Computed values

We ran B2GP-PLYP-D3(BJ)//ωB97X-D3(BJ) on the gas-phase dissociation SnCl4(PMe3) → SnCl4 + PMe3 (remark: not checked against measurements) and found that its BDE at 0 K is 1.01 eV. When a surface Cu atom (bonded to 9 Cu, and to I of the adsorbate; level with the adsorbate-free surface's top heavy atom; one of 4 alike) beside intact adsorbed SiH2I2 on pristine copper (111) substrate (surface coverage 1.14 nm⁻²) is calculated with r2SCAN ΔSCF on r2SCAN+rVV10 geometries (remark: its lab check passed, but had no case like this; partly dissociated, with a bond stretched by over 18%; at best metastable, as a reacted form is lower), the Fermi-referenced Cu 2p3/2 XPS binding energy calibrated to a single measured peak is 932.72 eV, the Cu 2p3/2 chemical shift referenced to the substrate's own Cu 2p3/2 line is -0.08 eV, the initial-state contribution to the Cu 2p3/2 core-level shift relative to the substrate peak is -0.21 eV and the final-state term of ΔEB(Cu 2p3/2) relative to the substrate peak is 0.13 eV. We ran HSE06 on r2SCAN geometries on an O atom (bonded to 1 In, 1 Ga and 1 Zn; 2.90 Å from the defect) at an O vacancy (charge 0; the missing O was bonded to 1 In, 1 Ga and 2 Zn; nearest metals Zn at 1.4 Å, Zn at 1.7 Å, In at 2.3 Å, Ga at 2.7 Å and Ga at 3.1 Å) in amorphous InGaZnO4 (cooled at 3 K/ps) (remark: such values missed their lab check; a learned potential made the glass; includes a lasting rearrangement of the glass) and found that its ¹⁷O QCC (C_Q) is -4.53 MHz. When perovskite SrTiO3 with 1 Ti replaced by Hf in a supercell of 4 formula units ((111) layer, 0% equibiaxial strain, P1 space group, pc axes a ≤ b ≤ c) is calculated with LDA (remark: the same calculation in r2SCAN+rVV10 missed its lab check; for one orientation of the dopants; the cell is polar, so this may be a frozen ferroelectric's response; r2SCAN+rVV10 missed a lab check of how strain shifts anatase's soft mode; omits the quantum motion that keeps real SrTiO3 non-polar), the frequency of the soft mode polarized along a is 74 1/cm, the frequency of the b-polarised soft phonon is 84 1/cm, the soft-mode frequency ωs in the c direction is 53 1/cm, the fraction of the a-axis ionic permittivity due to the soft mode is 0.74, the relative weight of the soft mode in the phonon part of the permittivity (E ∥ b) is 0.60 and the relative weight of the soft mode in the phonon part of the permittivity (E ∥ c) is 0.13. We ran HSE06 on r2SCAN+rVV10 geometries on Fe replacing Ti at the 180° (100) DW in tetragonal-phase PbTiO3 (SrTiO3-clamped a and b axes, net charge -1 on the defect, crystal coordinates (0.5, 0.5, 0.5) in the non-polar parent cell, defect density on the wall 1 per 65 Å², wall moving as a whole flat front) (remark: not checked against measurements; may not be converged with the cell's length) and found that its barrier to domain-wall motion in the defect-free reference, same wall area is 0.402 eV. When gaseous HfF2(NH3)⁻ (doublet, in loosely held pieces, anion of: amminedifluorohafnium) is calculated with ωB97X-D3(BJ), the energy of zero-point vibrations is 1.052 eV and the maximum harmonic vibrational wavenumber is 3602 1/cm. We ran LAK on r2SCAN geometries on an O atom (bonded to 2 Ga; to 1 In and 2 Ga without the defect; 2.39 Å from the defect) at an O vacancy holding one H (charge +1; as H on metal; the missing O was bonded to 1 In and 2 Ga; nearest metals Ga at 2.1 Å, In at 2.3 Å, Ga at 2.7 Å, Ga at 3.3 Å and In at 3.5 Å) in amorphous In-Ga-O with In:Ga = 3:1 (remark: such values missed their lab check; a learned potential made the glass) and found that its ¹⁷O QCC (C_Q) is -4.25 MHz. We ran r2SCAN + a Boltzmann size-effect model on strontium nickel germanide (SrNi3Ge2) in P63/mmc (single-crystalline, (10-10) top surface, I ∥ [-12-10], specularity parameter p = 0 at all surfaces) (remark: not checked against measurements; its bulk resistivity comes from a calculation that missed its lab check) and found that its resistivity of a 5 nm wide square wire at 295 K is 21.7 micro-ohm cm, its resistivity of a 10 nm wide square wire at 295 K is 15.0 micro-ohm cm and its resistivity of a 20 nm wide square wire at 295 K is 11.5 micro-ohm cm. We ran r²SCAN on YNiC2 in Amm2 (r2SCAN structure, axes a < b < c) (remark: the lattice has imaginary phonons at 295 K in one or more functionals) and found that its mean Fermi velocity vF is 4.43 ×10⁵ m/s. We ran r2SCAN+rVV10 on the 4-formula-unit SrTiO3 perovskite supercell with 1 La substituted for Sr and 1 Al for Ti (lowest arrangement found, (111) film at -2% biaxial strain, space group P1, pseudocubic axes a ≤ b ≤ c) (remark: not checked against measurements; for one orientation of the dopants; the cell is polar, so this may be a frozen ferroelectric's response; omits the quantum motion that keeps real SrTiO3 non-polar; includes local shifts around the defects) and found that its polarization P from ionic displacements and formal charges is 1.0 μC/cm2. When a free-standing (100) slab of nonpolar orthorhombic (Pbcn) ZrO2 with 4 cation layers (orientation given in the axes of a 5.0 × 5.6 × 5.2 Å cell, both faces clean) is calculated with r2SCAN+rVV10 (remark: not checked against measurements; the Pbcn crystal isn't quite a minimum; the film left that phase as it relaxed, and what it became depends on the search), the cation interlayer distance d_1,2, counted from the surface and averaged over the two sides of the slab is 2.196 Å and the cation interlayer distance d_2,3, counted from the surface and averaged over the two sides of the slab is 2.769 Å. We ran RPBE + transition-state theory with a kT/h prefactor on an O vacancy near the interface of nitrided SiO2 on Si(001) (5.0 Å into the amorphous SiO2 from interface 1, total charge 0, reaction: Si-Si + H2 → Si-H + H-Si) (remark: one path at one site in one model; not checked against measurements) and found that its log10(kf/s⁻¹) with zero-point energy correction at 125 °C is -20.6, its log10(kf/s⁻¹) with zero-point energy correction at 400 °C is -6.7, its log10 k_−1 (k_−1 in s⁻¹, reverse step, ZPE-corrected) at 125 °C is -9.7 and its log10 k_−1 (k_−1 in s⁻¹, reverse step, ZPE-corrected) at 400 °C is -0.2.